First-principles data

Calculations on Mo₂SSe₃ (P3m1) with rVV10 yield a calculated minimum direct band gap of 1.200 eV. Calculations on Mg₃Ca (Fm-3m) with r2SCAN yield an atomic volume of 25.9 Å^3/atom. Calculations on SnAg₂BaTe₄ (Cmm2) (at a pressure of 4 GPa) with PBE yield an atomic volume of 30.5 Å^3/atom. Calculations on AlGaSc₂S₆ (R3) with PET-OMAD-S+D3(BJ) (machine-learned potential) yield an atomic volume of 18.6 Å^3/atom. With PBEsol, we obtain for Bi₂Sn₆AuNi (C2) a formation energy per atom of -0.10 eV atom⁻¹. With PET-OMat-S (machine-learned potential), we obtain for W2C (P-31m) (+2.4% biaxial strain in the (10-10) plane, other dimensions held) an elastic strain energy of 31.75 meV/atom and an average in-plane stress (tensile positive) of 15.66 GPa. With PET-MAD-S 1.6 (machine-learned potential), we obtain for ZnCdCl₄ (I-4) a formation energy per atom of -1.34 eV atom⁻¹. With mBJ, we obtain for NaLiY2S4 (P-1) (P-1 order) a calculated E_g of 2.81 eV.